KIrTeSe [C2/m] / PBEsol0 (remark: doubtful: it includes the strain energy of another functional's geometry) / ΔE_mix vs. R-3m KIrTe2 and R-3m KIrSe2: 30.78 meV/atom